When a free-standing (001) film of 4 cation layers cut from polar orthorhombic (Pca21) HfO2 (polar axis c, bare, faces named by its polarization as cut) is calculated with PBEsol on r²SCAN+rVV10 geometries (remark: not checked against measurements), the bulk energy difference ΔE, parent phase minus monoclinic (P21/c) phase is 60.0 meV per cation.